Simulation summary

Crystal & Space group & Functional & Result \\
\hline
YAlWO$_{6}$ (yttrium aluminum tungsten oxide) & P312 & r2SCAN & E$_{f}$ -3.1 eV atom⁻¹ \\
ordered Ba$_{0.5}$Ca$_{0.5}$F$_{2}$ & I4$_{1}$/amd & PBE & calculated density 4.12 g cm⁻³; decomposition energy (negative if stable) 49 meV/atom; cohesive energy E$_{c}$ 5.26 eV atom⁻¹ \\
ordered Mg$_{0.5}$Zn$_{0.5}$ & Pm$\bar{3}$m & r2SCAN & net magnetization 0.0 μ_B/atom \\
AcOsO4 & Cmc21 & r2SCAN & calculated density 9.73 g cm⁻³; cohesive energy E$_{c}$ 6.14 eV atom⁻¹ \\
Fe$_{4}$SiO$_{5}$(PO$_{4}$)F & Cc & r²SCAN+U & computed minimum direct energy gap 1.21 eV \\
Ba-Ga-Sn compound BaGaSn$_{2}$ & P4/nmm & r2SCAN & net magnetization 0.0 μ_B/atom \\
YNi2Si2 & P4/nmm & the RPA on formation and cohesion (on PBEsol's orbitals) & formation energy from exact exchange plus RPA correlation (EXX+RPA) -0.81 eV atom⁻¹ \\
K2TlRhF6 & Pc & PBEsol & net magnetization 0.0 μ_B/atom \\
CaMnIrO$_{6}$ (calcium manganese iridium oxide) & P2$_{1}$ & r²SCAN+rVV10 & largest atomic magnetic moment 2.33 μ_B; magnetization 0.00 T; magnitude of the spin polarisation P at the Fermi energy 0.0 % \\
NiWN$_{2}$ (nickel tungsten nitride) & P6$_{3}$/mmc & r2SCAN & volume per atom 10 A^3/atom \\
VFeB (vanadium iron boride) & P$\bar{6}$2m & PBE & volume per atom 10 A^3/atom \\
Ti$_{2}$Cd$_{4}$O (titanium cadmium oxide) & P$\bar{3}$m1 & r2SCAN & volume per atom 17 A^3/atom \\
Na$_{3}$W$_{2}$Mo$_{2}$O$_{13}$ (sodium tungsten molybdenum oxide) & I4/mmm & r2SCAN & volume per atom 12 A^3/atom \\
RuReO$_{4}$ (ruthenium rhenium oxide) & P2$_{1}$ & PBEsol & net magnetization 0.0 μ_B/atom \\
CsCrF$_{3}$ (cesium chromium fluoride) & P3$_{1}$21 & r²SCAN+U & E$_{f}$ -2.9 eV atom⁻¹ \\
SrSe$_{11}$O$_{23}$ & P1 & r²SCAN+rVV10 & net magnetization 0.0 μ_B/atom \\